First-principles data

| Formula | Symmetry | System | Theory | Calculated energy band gap [eV] |
|---|---|---|---|---|
| Zr2TiSn2Se10 | C2/m | sheet, 2 layers | HSE06+D3 | 0.92 |